Computed values

an adatom of Se on free-standing monolayer 2H-WSe2; rev-vdW-DF2; favored charge state with the Fermi energy at the gap centre: 0.00 e
N2-for-S substitution in a suspended 2H-WS2 monolayer; rev-vdW-DF2; favored charge state with the Fermi energy at the gap centre: 0.00 e
single Bi atom adsorbed on a suspended 2H-MoTe2 monolayer; HSE06; favored charge state with the Fermi energy at the gap centre: 0.00 e; maximum stable charge state: 1 e; minimum stable defect charge q_min: 0.00 e
B on N's site beside a vacancy of N in free-standing monolayer h-BN; rev-vdW-DF2; favored charge state with the Fermi energy at the gap centre: 0.00 e
Cr interstitial impurity inside a free-standing trigonal-prismatic (2H) MoSe2 monolayer; dielectric-dependent range-separated hybrid r2SCAN; favored charge state with the Fermi energy at the gap centre: 0.00 e; maximum stable charge state: 2 e; minimum stable defect charge q_min: -1 e
vanadium on Mo's site in free-standing monolayer MoS2 (2H) under 2% biaxial compression; r2SCAN+rVV10; favored charge state with the Fermi energy at the gap centre: -1 e
zinc atom replacing tin in a free-standing 1T-SnS2 monolayer; HSE06 (remark: a further charge may be stable); favored charge state with the Fermi energy at the gap centre: 0.00 e; maximum stable charge state: 2 e; minimum stable defect charge q_min: -2 e
free-standing InSe monolayer with an Ti adatom; HSE06 (remark: a charge is only barely stable); favored charge state with the Fermi energy at the gap centre: 1 e; maximum stable charge state: 2 e; minimum stable defect charge q_min: -1 e
Zr on Hf's site in free-standing monolayer 1T-HfSe2; HSE06; favored charge state with the Fermi energy at the gap centre: 0.00 e; only stable charge state: 0.00 e